Calculated properties

PBE0-D3(BJ) run on gas-phase reaction MnCl(CO)5 → Mn(CO)5 + Cl finished: Mn-L bond length in the reactant (L = leaving ligand, bound through Cl) = 2.352 angstrom, total WMBO to the leaving ligand = 0.40, relaxed force constant of the cleaved bond, before cleavage = 160 N/m, net Bader charge on the leaving group in the reactant = -0.58 e, electronic dissociation energy to frozen fragments = 313 kJ mol⁻¹